Calculations on Y2ScAlN4 (space group R3m) (R3m order with 20% unlike pairs) with LAK yield a computed Eg of 0.84 eV.

Calculations on a sheet of VFeBr6 with RPBE yield a computed Eg of 0.00 eV.